Computed values

the third intermediate in the aqueous cleavage of the Si-Ge bond of SiF3-GeH3 (a cluster model of SiGe) by HF2⁻, 3 further explicit waters, etchant at 1 mol/L, associative path; at this point: with the bond broken and a new group on the center; B3LYP-D4/C-PCM; Si-Ge distance (bond to the leaving group) 4.332 Å
Br-covered Ir(111) at a coverage of 3.9 Br atoms/nm², starting from the clean surface, reaction HBr(g) → Br(surface) + 1/2 H2(g), simulation cell with a 0.76 nm² cross-section parallel to the surface; rev-vdW-DF2//r2SCAN+rVV10 (remark: r2SCAN+rVV10 missed its lab check); mean reaction energy (from zero up to this coverage) -1.29 eV
a-Al2O3 on a-In3GaZn2O8, O atom (bonded to 1 H at 1.00 Å, 1 Zn at 2.11 Å and 2 In at 2.17 to 2.21 Å; bonded to the added H; 7.3 Å into the amorphous In3GaZn2O8 from the interface) at an O vacancy with added 2 H (charge +2; 6.0 Å into the amorphous In3GaZn2O8 from the interface) in a stack; HSE06 (remark: one small model of the interface; includes a wider rearrangement of the stack; the passivant doesn't stay bonded at the defect); intrinsic-atomic-orbital (IAO) charge of O (ground state) -0.84 e
tetragonal (P42/nmc) ZrO2 doped with Ca on 3.12% of the cation sites, with compensating vacancies on 1.56% and uncompensated vacancies on 1.56% of the O sites, relaxed lattice parameters and positions (zero stress), one Zr31CaO62 SQS, no configurational averaging; PBEsol (remark: not checked against measurements); shortest edge of the pseudocubic cell 5.075 Å; middle edge of the pseudocubic cell 5.078 Å; longest edge of the pseudocubic cell 5.163 Å
C + K system (two neutral atoms in free space), energies in the center-of-mass system, classical scattering by the repulsive branch of the lowest state identified; scalar-relativistic PBE0 (remark: not checked against measurements); momentum-transfer cross section (at 100 eV) 2.05 Å²; momentum-transfer cross section (at 300 eV) 1.12 Å²; momentum-transfer cross section (at 1000 eV) 0.451 Å²; momentum-transfer cross section (at 3000 eV) 0.174 Å²
otherwise H-covered Si(001)-2×1, reaction SiCl4(g) → SiCl3* + Cl* (dissociative adsorption) at the two atoms of one dimer (bare Si and bare Si), 2.36 nm² cell; r2SCAN+rVV10 (remark: this method missed its lab check on barriers); activation barrier (from the adsorbed state) 0.34 eV; transition-state energy (relative to the separated reactants) -0.03 eV; reverse barrier 2.57 eV; overall barrier (largest rise from any state to a later one) 0.34 eV
an isolated pair of neutral V and Cu atoms, lowest electronic state found, spin-unrestricted; scalar-relativistic CCSD(T) (remark: unlike r2SCAN's); net number of unpaired spins (0.5 Å apart) 0.00
wurtzite GaN (space group P63mc), O migration by the vacancy mechanism, path: the lowest for long-range travel within one plane, on N's site, paired with a vacancy of N, charge +2; PBEsol (remark: the pair may not be bound; a rival form or path lies close; not checked against measurements); lowest principal value of the saddle's elastic dipole less the ground state's orientation average (positive if it expands the crystal) 0.6 eV; middle principal value of the saddle's elastic dipole less the ground state's orientation average (positive if it expands the crystal) 4.4 eV; highest principal value of the saddle's elastic dipole less the ground state's orientation average (positive if it expands the crystal) 13.8 eV